Crystal  Symmetry  Case  Functional  Remark  Result
SrAl  -  (11-20) film, about 9 Å thick, with Ga for the outermost Al  BEEF-vdW  -  density of states within about 0.2 eV of the Fermi level 1.013 states/eV per atom
orthorhombic W-Pt compound WPt2  Immm, orthorhombic  -  r²SCAN  -  density of states within about 0.2 eV of the Fermi level 0.535 states/eV per atom; mean Fermi velocity 5.834 10⁵ m/s
tetragonal ordered CoGa0.8Al0.2  P4/mmm, tetragonal  -  DFT-LDA  -  density of states within about 0.2 eV of the Fermi level 0.656 states/eV per atom
hexagonal Gd-Cu-Cd compound GdCuCd  P-62m, hexagonal  (10-10) face, 19.2 Å film  HSE  -  density of states within about 0.2 eV of the Fermi level 0.588 states/eV per atom; spin polarisation near the Fermi level 27.02 %; largest spin moment on one atom 7.408 μB
monoclinic scandium zirconium nitride ScZr5N6  C2/m, monoclinic  (010) face, 4.8 Å film  DFT-LDA  -  density of states within about 0.2 eV of the Fermi level 0.629 states/eV per atom
orthorhombic vanadium carbide V3C  Pnma, orthorhombic  (010) face, 9.8 Å film  r²SCAN+rVV10  -  density of states within about 0.2 eV of the Fermi level 0.901 states/eV per atom
trigonal Mg-Au-Ag-Al compound MgAu2AgAl2  P-3m1, trigonal  (10-10) face, 11.6 Å film  BLYP  -  density of states within about 0.2 eV of the Fermi level 0.300 states/eV per atom
trigonal barium lanthanum palladium antimonide BaLaPd2Sb2  P-3m1, trigonal  (11-20) face, 6.8 Å film  r²SCAN  -  density of states within about 0.2 eV of the Fermi level 0.818 states/eV per atom
hexagonal AsC2Hf4Sb  P-6m2, hexagonal  (11-20) face, 8.4 Å film  MVS  -  density of states within about 0.2 eV of the Fermi level 0.341 states/eV per atom
hexagonal U-Hg compound UHg2  P6/mmm, hexagonal  -  DFT-LDA  -  density of states within about 0.2 eV of the Fermi level 1.714 states/eV per atom; mean Fermi velocity 1.818 10⁵ m/s; spin polarisation near the Fermi level 59.89 %; largest spin moment on one atom 2.447 μB
triclinic tungsten rhenium telluride WReTe4  P-1, triclinic  sheet, 1 layer  DFT-LDA  -  density of states within about 0.2 eV of the Fermi level 0.329 states/eV per atom
orthorhombic zirconium ruthenium palladium silicide Zr2Ru3PdSi3  Amm2, orthorhombic  -  HSE  -  density of states within about 0.2 eV of the Fermi level 0.479 states/eV per atom
tetragonal Y-Pt-Cu compound YPt2Cu2  I4/mmm, tetragonal  (100) face, 5.6 Å film  mTASK  doubtful  density of states within about 0.2 eV of the Fermi level 0.185 states/eV per atom
tetragonal Ag-Cu compound Ag5Cu4  I4/mmm, tetragonal  (101) face, 11.3 Å film  DFT-LDA  -  density of states within about 0.2 eV of the Fermi level 0.300 states/eV per atom
orthorhombic Mg-Ag-Zn compound Mg3Ag3Zn2  Immm, orthorhombic  (100) face, 8.3 Å film  r²SCAN  doubtful  density of states within about 0.2 eV of the Fermi level 0.253 states/eV per atom
trigonal titanium nickel silicide TiNi2Si6  P-3m1, trigonal  (10-10) face, 9.6 Å film  HSE  -  density of states within about 0.2 eV of the Fermi level 0.265 states/eV per atom
tetragonal Sc-Hf-Zn compound ScHfZn2  P4/mmm, tetragonal  (110) face, 4.6 Å film  r²SCAN+SOC  -  density of states within about 0.2 eV of the Fermi level 1.230 states/eV per atom
Au2Ga5  -  (001) film, about 10 Å thick (on the ordered crystal's own axes)  HISS  -  density of states within about 0.2 eV of the Fermi level 0.255 states/eV per atom
tetragonal calcium nickel ruthenium germanide CaNiRuGe2  I-4m2, tetragonal  (100) face, 4.0 Å film  r²SCAN+rVV10  -  density of states within about 0.2 eV of the Fermi level 0.647 states/eV per atom
rhombohedral Fe-Co-Ni compound FeCo3Ni4  R3m, rhombohedral  (11-20) face, 6.1 Å film  GGA-PBEsol  -  density of states within about 0.2 eV of the Fermi level 1.278 states/eV per atom; spin polarisation near the Fermi level -68.87 %; largest spin moment on one atom 2.929 μB
tetragonal Mg-Ru-Sn compound Mg2Ru2Sn  P4/mbm, tetragonal  -  r²SCAN  -  density of states within about 0.2 eV of the Fermi level 0.834 states/eV per atom
Mn-Pt-Ni compound MnPt2Ni9  -  (0001) film, about 12 Å thick ({111} on the underlying cubic axes)  r²SCAN  -  density of states within about 0.2 eV of the Fermi level 0.662 states/eV per atom; spin polarisation near the Fermi level -66.72 %; largest spin moment on one atom 3.784 μB
Fe-Ir compound Fe3Ir8  -  (100) film, about 8 Å thick ({510} on the underlying cubic axes), with Pt for the outermost Ir  r²SCAN  -  density of states within about 0.2 eV of the Fermi level 0.912 states/eV per atom; spin polarisation near the Fermi level -2.92 %; largest spin moment on one atom 3.346 μB
monoclinic PtSTe  P2_1/m, monoclinic  -  TM  -  density of states within about 0.2 eV of the Fermi level 0.305 states/eV per atom
MoCo5Pt6  Immm  (001) surface, 5.7 Å film  r²SCAN  doubtful  density of states within about 0.2 eV of the Fermi level 0.786 states/eV per atom; spin polarisation near the Fermi level -43.48 %; largest spin moment on one atom 2.116 μB
Zr4CoGa  P4/mcc  (110) surface, 9.2 Å film  HSE12s  -  density of states within about 0.2 eV of the Fermi level 0.906 states/eV per atom
monoclinic Zr-Mo-Ag compound Zr6MoAg  C2/m, monoclinic  (100) face, 7.0 Å film  BEEF-vdW  -  density of states within about 0.2 eV of the Fermi level 1.263 states/eV per atom
tetragonal SbSc4Te3  I4/mmm, tetragonal  (100) face, 8.7 Å film  HSE  -  density of states within about 0.2 eV of the Fermi level 0.472 states/eV per atom
Ti2NbCN2  I4mm  -  GGA-PBEsol  -  density of states within about 0.2 eV of the Fermi level 0.312 states/eV per atom
Mg4CuZn  I422  (100) surface, 16.4 Å film  mBEEF  doubtful  density of states within about 0.2 eV of the Fermi level 0.411 states/eV per atom
Mg6Ir2Ag  P-3m1  (11-20) surface, 9.1 Å film  r²SCAN+SOC  -  density of states within about 0.2 eV of the Fermi level 0.452 states/eV per atom
BaSrF2  R-3m  (11-20) surface, 8.8 Å film  r²SCAN+SOC  -  density of states within about 0.2 eV of the Fermi level 0.318 states/eV per atom